DFT results

1. low-density a-InGaZnO4 model with ρ = 5.53 g·cm⁻³, O atom (bonded to 1 In, 1 Ga and 1 Zn; 3.21 Å from the defect) at interstitial H (charge +1; as a hydroxyl; nearest metals Ga at 2.4 Å, In at 2.7 Å, Ga at 2.8 Å, Zn at 2.9 Å and In at 3.5 Å): LAK on r²SCAN geometries (remark: such values missed their lab check; a learned potential made the glass) ¹⁷O quadrupole coupling C_Q (eQV_zz/h) 4.14 MHz